First-principles data

Crystal; System; Theory; Remark; Result
β-Si3N4(0001) with surface densities of 6.0 nm⁻² for NH2 and 6.0 nm⁻² for NH; band of the symmetric N-H stretch of NH2 bonded to Si (one mode per cell) at the reacting site before the step N-HfCl3* + NH3 → N-HfCl2(NH2)* + HCl (earlier: HfCl4 binds at N-H and loses Cl as HCl), 1.5 nm² cell; DFT-PBEsol; such values missed their lab check in r2SCAN+rVV10; band position (harmonic approximation) 3453 1/cm
gas-phase reaction SiMe(OMe)3 + NH3 → Si(NH2)(OMe)3 + CH4; -; ωB97M-V//PBE0-D3(BJ); -; "heat of reaction at 298 K (ΔH, negative if exothermic) -64.8 kJ mol⁻¹; reaction Gibbs free energy at 298 K and 1 bar -62 kJ mol⁻¹; reaction Gibbs free energy at 500 K and 1 bar -60 kJ mol⁻¹; reaction Gibbs free energy at 700 K and 1 bar -58 kJ mol⁻¹"
m-HfO2(-111) chlorinated to 9.2 Cl per nm²; reaction Hf(NMe2)* + Cl* + HNMe2(g) → Hf(NMe2)2* + HCl(g) at a top Hf atom (originally bonded to 4 O and 3 Cl), 1.31 nm² cell; HSE06-D3(BJ)//r2SCAN+rVV10; "not checked against measurements; includes the strain of a crowded layer; may include a rearrangement of the surface"; ligand-uptake reaction energy 0.90 eV
non-crystalline InGaZnO4 with 6.9 surface OH groups per square nanometer; (dimethylamino)trimethylsilane adsorbed, 1.16 nm² cell, gas at 10 Pa; transition-state theory on ωB97M-V//r2SCAN+rVV10; "not checked against measurements; one patch of a glass that a learned potential made; the slab has a lower form"; log10 of the equilibrium site occupancy (fraction of sites) by the intact molecule at 250 °C, neglecting reactions -6.2
lanthanum and aluminum co-doped monoclinic Hf0.5Zr0.5O2 (P21/c) on 6.25% and 6.25% of cation sites respectively, with 3.12% of O sites vacant for charge compensation; stress-free, one quasi-random Hf14Zr14La2Al2O62 cell; DFT-r2SCAN; not checked against measurements; ⟨ε∞⟩ 4.57
Fd-3m diamond doped to a level of 2.8×10²¹/cm³ by replacing 1.56% of its C with B; periodic array of neutral dopants, at the undoped r2SCAN lattice, no spin-orbit coupling; DFT-r2SCAN; not checked against measurements; "Fermi level penetration into the valence band (rigid bands of the pure host, same hole density) 0.534 eV; electronic density of states at EF from the undoped band structure, held rigid with the same number of valence band holes 8.1e+21 per eV per cm³"
gas-phase dissociative ionization e⁻ + SeCl(OEt) → SeCl⁺ + OEt + 2 e⁻; -; CCSD(T)//ωB97X-D3(BJ); "not checked against measurements; a structure keeps a stray imaginary mode"; 0 K thermochemical threshold energy 11.75 eV
SiCl4 on β-Ga2O3(010) with a fluorinated surface of 2.9 terminal and 8.7 bridging F per nm²; coverage 0.73 per nm², intact; ωB97M-V//r2SCAN+rVV10; "not checked against measurements; the surface is metastable, as it has a lower form; at best metastable, as a reacted form is lower in r2SCAN+rVV10"; adsorption energy (negative if bound) -0.73 eV